Calculated properties

| Formula | System | Theory | Result |
|---|---|---|---|
| PtF6 + HBr → PtBrF5 + HF protolysis transition state in the gas phase | triplet path, step 2 of 2 | ωB97X-D3(BJ) | H-F distance (bond that the reaction forms) 0.95 Å; H-F Mayer bond order (bond that the reaction forms) 0.89 |
| the transition state of the gas-phase addition MoOCl4 + HF → Mo(OH)Cl4F | singlet path | ωB97X-D3(BJ) | H-F distance (breaking bond) 1.29 Å; H-F Mayer bond order (breaking bond) 0.32; Mo-F distance (forming bond) 2.12 Å; Mo-F Mayer bond order (forming bond) 0.52; H-O distance (forming bond) 1.12 Å; H-O Mayer bond order (forming bond) 0.60 |
| product complex for the gas-phase protonolysis reaction AlF3 + HBr → AlBrF2 + HF | singlet | ωB97X-D3(BJ) | H-F distance (bond that the reaction forms) 0.95 Å; H-F Mayer bond order (bond that the reaction forms) 0.89 |
| the transition state of the gas-phase protolysis AlCl2F + HCl → AlCl3 + HF | singlet path | ωB97X-D3(BJ) | H-F distance (forming bond) 1.24 Å; H-F Mayer bond order (forming bond) 0.34 |